[DFT (PBEsol)] ZrS (space group P4/nmm, no. 129), +2% axial strain in the [100] direction: N(E) within ~0.2 eV of E_F = 0.655 states/eV per atom, ⟨v_F⟩ = 5.042 10⁵ m/s, elastic strain energy = 1.620 meV/atom, uniaxial stress σ (positive in tension) = 1.800 GPa
[rev-vdW-DF2] Bi8Te3 (space group R-3m), -2% uniaxial strain along [0001]: elastic strain energy = 1.311 meV/atom, uniaxial stress σ (positive in tension) = -0.606 GPa
[OFR2] CePtSi (space group I41md), at 3 GPa: volume = 19.9 Å³/atom
[DFT (r2SCAN)] In4GaP4Bi (space group R3m, no. 160), -1% (0001) biaxial strain: N(E) within ~0.2 eV of E_F = 0.120 states/eV per atom, elastic strain energy = 2.093 meV/atom, average in-plane stress (σ_xx + σ_yy)/2 (tensile > 0) = -1.150 GPa